[scalar-relativistic r2SCAN] Cl + K system (two neutral atoms in free space), spin-polarized (unrestricted), lowest state found: number of excess majority-spin electrons at a distance of 0.45 Å = 2, number of excess majority-spin electrons at a distance of 0.5 Å = 2, number of excess majority-spin electrons at a distance of 0.6 Å = 2, number of excess majority-spin electrons at a distance of 0.7 Å = 4, number of excess majority-spin electrons at a distance of 0.8 Å = 2, number of excess majority-spin electrons at a distance of 0.9 Å = 2
[r2SCAN (VASP)] gallium antimonide (F-43m), Si substituting for Ga at the (110) antiphase boundary, charge q = +1, vs. the same site in the bulk crystal (remark: not checked against measurements): site energy at 1.0 Å from the fault center with 1 Ga and 3 Sb neighbors = -0.205 eV, site energy at 3.3 Å from the fault center with 4 Sb neighbors = 0.017 eV, site energy at 5.4 Å from the fault center with 4 Sb neighbors = -0.011 eV
[rev-vdW-DF2] an adlayer of N(CH3)2 on Al-terminated Al3Ti(110), 1.4 nm² cell (remark: not checked against measurements; the surface itself rearranges; may be far too high, as forms that rebuild the surface were set aside): adsorbate formation energy, averaged over all adsorbates at 7.1/nm², with respect to CH4(g), NH3(g) and H2(g) = 2.03 eV
[transition-state theory on optB88-vdW//r2SCAN+rVV10] clean Mo(110), reaction C4H10O3P* → C4H9* + HO3P* at a full inhibitor layer of butylphosphonic acid (bound by BuPO3H2 → PC4H10O3* + ½ H2; 5.9 per nm²), cell footprint 1.54 nm² (remark: r2SCAN+rVV10 missed its lab check on layers' densities and losses; a lower path may exist; a structure isn't fully relaxed; faster ways of decomposing weren't searched; other bonds change too; the product can fall back, so it assumes a further step that takes 1 s; the products may lie far above their lowest places; with estimated vibrations): log10 of the net rate per site in s⁻¹ at 150 °C, for this reaction in the absence of competing ones = -58.1, log10 of the net rate per site in s⁻¹ at 250 °C, for this reaction in the absence of competing ones = -47.0, log10 of the net rate per site in s⁻¹ at 350 °C, for this reaction in the absence of competing ones = -39.5, log10 of the net rate per site in s⁻¹ at 450 °C, for this reaction in the absence of competing ones = -34.0
[PBEsol] WC (P-6m2), randomly placed Cl atoms on C sites, 5.9 per 100 lattice sites, or 12% of the C sites: typical dNN(Cl–Cl) = 3.00 angstrom, typical distance d(Cl–C) to the closest C atom = 2.86 angstrom, typical distance d(Cl–W) to the closest W atom = 2.30 angstrom, typical dNN(C–C) = 2.85 angstrom, typical distance d(C–W) to the closest W atom = 2.16 angstrom, typical dNN(W–W) = 2.81 angstrom
[scalar-relativistic r2SCAN] an isolated pair of neutral Kr and Te atoms, lowest electronic state found, the interaction energy over the bare nuclei's repulsion (remark: not checked against measurements): screening function Φ(R = 3.5 Å) = 3.57e-06, screening function Φ(R = 3.75 Å) = -4.69e-07
[ωB97M-V//ωB97X-D3(BJ)] gas-phase dissociation SiF2(NHtBu)⁻ → SiF2 + NHtBu⁻ (remark: not checked against measurements): E_diss at 0 K = 3.28 eV
[B2GP-PLYP-D3(BJ)//ωB97X-D3(BJ)] gas-phase negative ion formation via e⁻ + WO3 → WO2 + O⁻ (remark: not checked against measurements): reaction threshold energy from thermochemistry at 0 K = 4.97 eV
[RPBE at r2SCAN's lattice] wurtzite GaN (P63mc), interstitial F, charge -1, C3v symmetry, local vibrational mode: the highest of 4 found about its light atoms, mostly of atoms other than the defect's F (remark: further local modes may be missing): harmonic frequency ω = 802 1/cm
[PBEsol] AlN (wurtzite), Ga content 50% of cation sites, no applied stress, one quasirandom Al24Ga24N48 supercell, single-domain homogeneous reversal by way of the h-BN-type structure (remark: not checked against measurements): ferroelectric switching barrier = 364.3 meV per formula unit, energy of the switched state relative to the initial state, with the dopant sites unchanged = 0.0 meV per formula unit
[r2SCAN + transition-state theory with r2SCAN vibrations] titanium disilicide (Fddd), V_Ti-V_Si divacancy, lattice parameters ordered a < b < c (remark: this method missed its lab check on diffusion in compounds; a lower path may exist): log10 of the defect diffusion coefficient along the c axis in cm²/s at 300 °C = -16.0
[r2SCAN+rVV10 on rescaled rev-vdW-DF2 geometries] one arsenic atom incorporated on the silicon sublattice of NiSi at 2.5 Å below the Ni/Si-terminated (111) face, indices refer to a cell with b < a < c (remark: the same calculation in rev-vdW-DF2 missed its lab check on pure metals): E_form(As_Si) with respect to AsH3(g) − 3/2 H2(g) and solid Si = 0.04 eV, segregation energy ΔE_seg referenced to a like site 4.9 Å beneath the surface (negative values favour this site) = 0.00 eV
[LAK on r2SCAN geometries] a-InGaZnO (In:Ga:Zn = 1:2:1), O atom (neighbours Zn at 1.91 Å (which has 4 O), Ga at 1.94 Å (4 O), Zn at 2.14 Å (5 O), In at 2.15 Å (6 O); 3.27 Å from the defect) at an O vacancy holding two H (charge +1; as H2; the missing O was bonded to 1 In, 1 Ga and 1 Zn; nearest metals Ga at 2.0 Å, Zn at 2.0 Å, In at 2.9 Å, Ga at 3.1 Å and Ga at 3.2 Å) (remark: not checked against measurements; a learned potential made the glass; this form is never the stable one in HSE06): ¹⁷O isotropic hyperfine coupling constant = -29.1 MHz, smallest-magnitude ¹⁷O A-tensor principal component = -21.0 MHz, intermediate-magnitude principal value of the ¹⁷O hyperfine tensor = -21.1 MHz, principal ¹⁷O HFCC (largest in magnitude) = -45.1 MHz
[PBEsol + Boltzmann transport with a constant mean free path] ScPdZn (Cmcm), structure optimized with r2SCAN, axes chosen so that b > c > a (remark: not checked against measurements): orbital magnetoresistance with the field perpendicular to the current (three-axis average, field × mean free path = 100 T nm) = 2.4 %, orbital magnetoresistance with the field perpendicular to the current (three-axis average, field × mean free path = 1000 T nm) = 44 %, orbital magnetoresistance with field parallel to current (average of three axes, B times mean free path = 100 T nm) = 1.1 %, orbital magnetoresistance with field parallel to current (average of three axes, B times mean free path = 1000 T nm) = 20 %
[r2SCAN+rVV10 with HSE06 band edges] 2H-tungsten disulfide (P63/mmc), zirconium incorporated on the tungsten sublattice (ZrW), best-case growth conditions for incorporation, μ_Zr = -2.75 eV and μ_W = -0.09 eV with the elemental standard states as zero (remark: not checked against measurements): charge-state 0 formation energy (EF at the VB maximum) = 1.61 eV, charge-state -1 formation energy (EF at the VB maximum) = 1.96 eV, charge-state -2 formation energy (EF at the VB maximum) = 2.76 eV, formation energy with the Fermi level at midgap = 1.17 eV
[r2SCAN+rVV10] Cu_n cluster (n = 4) on a 4H-SiC(0001) slab with all top Si atoms singly H-terminated, energetically preferred flat adsorption geometry: smallest Cu-Cu separation within the cluster = 2.21 angstrom, shortest distance to a surface H atom = 1.55 angstrom, net atomic charge summed over the cluster, Bader method = -0.02 e, cluster net spin magnetic moment from Hirshfeld analysis = 0.0 μB, cluster/support interaction energy with the isolated cluster kept at its adsorbed geometry (positive for attraction) = 1.53 eV
[RPBE at r2SCAN's lattice] monoclinic HfO2 (P21/c), C on O's site next to Sc on Hf's site, charge +3, at a 3-fold site of O, C1 symmetry, local vibrational mode: the 2nd highest of 3, an asymmetric O-C-O stretch (remark: its lab check passed, but had no case like this): harmonic frequency ω = 1017 1/cm
[r2SCAN+rVV10] RuAl/Hf0.5Zr0.5O2/RuAl capacitor (polar Pca2_1 (001) film, (110) electrodes, short-circuited), 8 cation planes thick, ordered alloy, CsCl-type RuAl strained to fit the film, abrupt single-domain model, polarization counted from cubic fluorite, polarized from bottom to top, with one O moved from the film's outermost layer into the electrode at the bottom interface, one per 79 Å², neutral cell (remark: not checked against measurements; an unfinished lab check has two electrodes in the wrong order): energy change on moving that oxygen atom into the electrode = 2.26 eV
[scalar-relativistic PBE0] C + Lu system (two neutral atoms in free space), lowest state found, classical two-body scattering using the repulsive portion of V(R), COM collision energy (remark: not checked against measurements): MTCS at 100 eV = 2.53 Å², MTCS at 300 eV = 1.54 Å², MTCS at 1000 eV = 0.767 Å², MTCS at 3000 eV = 0.359 Å²
[RPBE] theta-TaN (P-6m2), Zn migration by the vacancy mechanism, path: the lowest for long-range travel within one plane, on Ta's site, paired with a vacancy of Ta (remark: not checked against measurements): minimum eigenvalue of ΔPij = Pij(saddle) − ⟨Pij(ground state)⟩, averaged over orientations, P being the elastic dipole tensor (positive for expansion) = 0.8 eV, intermediate principal value of the saddle-point elastic dipole tensor relative to the orientation-averaged ground state (positive = expansive) = 4.3 eV, max. principal value of the migration dipole tensor, transition state minus orientational average of the ground state (> 0 for expansion) = 13.8 eV
[ωB97M-V//ωB97X-D3(BJ)] GeCl2(NCO) + Cl channel of gas-phase GeCl3(NCO) dissociation (remark: not checked against measurements): bond dissociation energy (BDE) at 0 K = 3.85 eV
[CCSD(T)//ωB97X-D3(BJ)] gaseous BCl(OEt), name: chloro(ethoxo)boron (remark: not checked against measurements): vertical ionization energy = 8.18 eV, adiabatic IE = 6.43 eV, vertical EA = 0.46 eV, EA_ad (anion is a loosely bound fragment complex) = 1.21 eV, E(neutral) − E(anion) at the optimised anion geometry (weakly bound fragments) = 4.30 eV
[HSE06-D3(BJ)//r2SCAN+rVV10] α-cristobalite SiO2(101) with 4.9 single silanols per nm², etch step (*O)2(*S)SiF + H2O(g) → (*O)(*S)SiF(OH) + *OH (H2O breaking the Si-O back bond; S in place of one of the site's O neighbours), 1.63 nm² cell (remark: not checked against measurements): adsorption energy before reaction (negative if bound) = -0.61 eV, reaction energy ΔEr from the isolated reactants to the product = 0.43 eV, ΔE (separated reactants → product, best site) = -0.09 eV
[PBE0-D3(BJ)//ωB97X-D3(BJ)] electron-induced dipolar dissociation of gaseous CoO2 into O⁻ and CoO⁺ (remark: not checked against measurements; a ground state's spin is unsure): reaction threshold energy from thermochemistry at 0 K = 10.72 eV
[PBEsol] otherwise H-covered Ge(001)-2×1, with its top layer of Si, band of the Si-H stretch of SiH bonded to two Ge (one mode per cell) at the reacting site after the step Cl* + H* → HCl(g) (with both atoms from the first of two neighbouring top atoms that aren't dimerised (SiH-Cl and SiH-H); each site atom also has an outer H), 2.6 nm² cell (remark: the product may have lower forms): mean bond length ⟨r⟩ of the stretching bonds = 1.507 angstrom
[LC-ωPBE-D3(BJ)/SMD//B3LYP-D4] aqueous cleavage of the Sb-O bond of Sb(OH)2-OSb(OH)2 (a cluster model of the native oxide of a III-V compound of Sb) by acid hydrolysis with H3O⁺, explicit solvation by 3 further H2O, 1 mol dm⁻³ etchant, by an associative mechanism (remark: this method missed its lab check; in ωB97M-V/SMD it lies below a neighboring minimum, so is no barrier from that side; probably too high, as the hydronium must stay beside the bond): G(TS1) − G(separated reactants) for Sb–O formation at 25 °C = 17.9 kJ mol⁻¹
[rev-vdW-DF2//r2SCAN+rVV10] Si(111) with one H bonded to every outermost Si atom, etch step (*Si)SiH2(OH) → *Si(OH) + SiH2(g) (SiH2 leaving), simulation cell with a 1.15 nm² cross-section parallel to the surface (remark: r2SCAN+rVV10 missed its lab check on desorption; a structure isn't fully relaxed): ΔEr for forming the separated products = 2.84 eV
[optB88-vdW//r2SCAN+rVV10] AlN(0001) with 0.75 ML NH2 + 0.25 ML NH3 on the surface Al atoms, MoF6 adsorbed, cell footprint 1.00 nm² (remark: not checked against measurements; includes a surface proton's move; the polar slab has an unscreened field): adsorption energy for molecular (undissociated) adsorption, negative if favourable = -1.33 eV
[r2SCAN-D4//ωB97X-D3(BJ)] the gas-phase ion-pair formation e⁻ + MoO2I2 → MoO2I⁺ + I⁻ + e⁻ (remark: not checked against measurements): reaction threshold energy from thermochemistry at 0 K = 8.88 eV
[ωB97M-V//PBE0-D3(BJ)] the gas-phase reaction AuI → Au + I (remark: not checked against measurements): BDE_298 = 215.9 kJ mol⁻¹, reaction free energy at 298 K and 1 bar = 189 kJ mol⁻¹, reaction free energy at 500 K and 1 bar = 170 kJ mol⁻¹, reaction free energy at 700 K and 1 bar = 151 kJ mol⁻¹
[optB88-vdW//rev-vdW-DF2] the reaction Al(CH3)3* → Al(CH3)2* + CH3* on Al-terminated Al3Ta(110) (remark: the same calculation in rev-vdW-DF2 missed its lab check; the saddle is mainly another motion than the bond's breaking): Ea from the adsorbed reactant = 0.29 eV, apparent activation energy relative to the gas-phase reactant = -0.83 eV
[CCSD(T)//ωB97X-D3(BJ)] the gas-phase dissociative ionization e⁻ + SH(OiPr) → S(OiPr) + H⁺ + 2 e⁻ (remark: not checked against measurements): reaction threshold energy from thermochemistry at 0 K = 16.83 eV